We ran DFT-r2SCAN on NiPdZn2 [P4/mmm] and found that its resistivity times mean free path along worst axis is 15.6 ×10⁻¹⁶ Ω m².
We ran DFT-r2SCAN on Ag₂Zn₂Al₃ [C2/m] and found that its resistivity times mean free path along worst axis is 18.0 ×10⁻¹⁶ Ω m².
We ran DFT-r2SCAN on MoCrIr₆ [P4/mmm] and found that its resistivity times mean free path along worst axis is 8.73 ×10⁻¹⁶ Ω m² and its spin polarisation of current is 21 %.
We ran DFT-r2SCAN on Pd₂PtCd [Cmmm] and found that its resistivity times mean free path along worst axis is 12.3 ×10⁻¹⁶ Ω m².
When Rh₅GaB₂ [Immm] is calculated with DFT-r2SCAN, the resistivity times mean free path along worst axis is 18.0 ×10⁻¹⁶ Ω m².